DFT results

Task: estimate the r²SCAN0 result for BeSiO3 [Pbcm].
Answer: net magnetization 0.0 μB/atom

Task: estimate the r²SCAN+rVV10 result for TlMgPS4 [C2/m].
Answer: net magnetization 0.0 μB/atom

Q: What does r2SCAN give for Li2AlBO4 [Pmn21]?
A: The net magnetization is 0.0 μB/atom.

Task: estimate the r²SCAN+rVV10 result for Rb4N5(N3)Br2 [Amm2].
Answer: net magnetization 0.0 μB/atom

Task: estimate the r2SCAN result for MnFe2Al5 [I4/mmm] (remark: the magnetic order is undecided).
Answer: net magnetization 0.9 μB/atom

Task: estimate the r²SCAN+rVV10 result for La2ThSnTe3 [Cc].
Answer: net magnetization 0.0 μB/atom

Q: What does r2SCAN give for Li3Fe5O8 [P1]?
A: The net magnetization is 0.2 μB/atom.

Q: What does r²SCAN+U+rVV10 give for TiBr3 [P-1] (remark: the magnetic order is undecided)?
A: The net magnetization is 0.2 μB/atom.

Task: estimate the r2SCAN result for Li2Ba [I41/amd].
Answer: net magnetization 0.0 μB/atom

Task: estimate the PBE result for LuAl2B6 [Immm].
Answer: net magnetization 0.0 μB/atom

Task: estimate the r2SCAN result for U3SbO4 [P4/mmm].
Answer: net magnetization 0.9 μB/atom

Task: estimate the r2SCAN result for Ag3TaS4 [P-43m].
Answer: net magnetization 0.0 μB/atom

Task: estimate the r2SCAN result for ZnB2O4 [R-3].
Answer: net magnetization 0.0 μB/atom

Task: estimate the r²SCAN+rVV10 result for RbCoGe2O6 [R3].
Answer: net magnetization 0.0 μB/atom

Task: estimate the r2SCAN result for Cu2ZnO2 [P41212].
Answer: net magnetization 0.0 μB/atom

Q: What does r2SCAN give for FeTeSe [Pmn21]?
A: The net magnetization is 0.0 μB/atom.

Task: estimate the HSE06 result for BiCdWO4(AsO4) [I-4].
Answer: net magnetization 0.0 μB/atom

Task: estimate the r2SCAN result for V2CP MAX phase [P63/mmc].
Answer: net magnetization 0.0 μB/atom

Task: estimate the r²SCAN+rVV10 result for RbMnO2 [I-42d].
Answer: net magnetization 0.0 μB/atom

Q: What does r²SCAN+D4 give for P4S5I2 [P1]?
A: The net magnetization is 0.0 μB/atom.

Q: What does r²SCAN+rVV10 give for Mo3Se3S [R-3] (remark: the magnetic order is undecided)?
A: The net magnetization is 0.1 μB/atom.

Task: estimate the r2SCAN result for CuNiCl3 [R-3c].
Answer: net magnetization 0.0 μB/atom

Task: estimate the r2SCAN result for CsSnPO4 [P-1].
Answer: net magnetization 0.0 μB/atom

Task: estimate the r²SCAN+rVV10 result for CsICl2 [R-3m].
Answer: net magnetization 0.0 μB/atom

Task: estimate the r2SCAN result for SrFeH8 [I4mm].
Answer: net magnetization 0.0 μB/atom

Q: What does r2SCAN give for RbCaAlF6 [Imma]?
A: The net magnetization is 0.0 μB/atom.

Task: estimate the PBE result for KI [Fd-3m].
Answer: net magnetization 0.0 μB/atom

Q: What does r2SCAN give for Rb2C2O4(CO3) [P21]?
A: The net magnetization is 0.0 μB/atom.

Q: What does r2SCAN give for LiEuF3 [R-3c]?
A: The net magnetization is 1.4 μB/atom.

Task: estimate the r2SCAN result for RbAgS [I4/mmm].
Answer: net magnetization 0.0 μB/atom

Q: What does r2SCAN give for UNpSe5 [Pmmn] (remark: the magnetic order is undecided)?
A: The net magnetization is 0.8 μB/atom.

Q: What does r²SCAN+U give for AgCrF5 [C2/c]?
A: The net magnetization is 0.6 μB/atom.